First-principles data

When In2Te5 (phase not stated) is measured, the formation enthalpy is -175.3 kJ/mol (298.15 K). Within hybrid DFT (HSE06), monoclinic In2Te5 (space group C2/m, no. 12) (remark: doubtful: it includes the strain energy of another functional's geometry) is found to have a formation energy of -0.1 eV/atom.